Simulation summary

Task: estimate the PBEsol result for La2NiGa (space group P4/mmm).
Answer: bulk modulus 64 GPa

Task: estimate the PBEsol result for Hg3STeSe (space group P21).
Answer: bulk modulus 50 GPa

Task: estimate the HSE06 result for Ca2MgTe3 (space group P-3m1).
Answer: calculated smallest direct gap 3.181 eV

Q: What does GW (G0W0@r2SCAN) give for HgInPSe (space group R3m)?
A: The calculated smallest direct gap is 0.507 eV.

Q: What does HSE12 give for KRhSe2 (space group R3m)?
A: The calculated smallest direct gap is 2.350 eV, the shear modulus (Hill average) is 32.46 GPa, the Young's modulus (Hill average) is 82.52 GPa, the elastic constant C11 is 125.4 GPa, the elastic constant C12 is 44.19 GPa and the elastic constant C13 is 32.51 GPa.

Q: What does PBEsol give for TaMoNiAl (space group F-43m)?
A: The volume is 14.4 Å³/atom.

Task: estimate the PBEsol result for InGa3NP2As (space group Pmm2).
Answer: calculated band gap 0.00 eV

Task: estimate the PET-OMAD-S (machine-learned potential) result for InGa3N3As (space group Cm) (remark: without LO-TO splitting).
Answer: highest zone-center phonon frequency 598 cm-1